low-density amorphous InGaZnO₄ (4.75 g/cm³), O atom (neighbours Ga at 1.85 Å (which has 3 O), Ga at 1.88 Å (4 O), In at 2.27 Å (5 O); 2.92 Å from the defect) at an O vacancy (charge +1; the missing O was bonded to 2 Ga and 1 Zn; nearest metals Ga at 1.7 Å, Ga at 1.9 Å, Zn at 2.3 Å, Ga at 3.6 Å and In at 3.8 Å); LAK on r2SCAN geometries (remark: a learned potential made the glass; this form is never the stable one in HSE06); net s spin on the atom (in its PAW sphere) 0.005 electrons; net p spin on the atom (in its PAW sphere) 0.053 electrons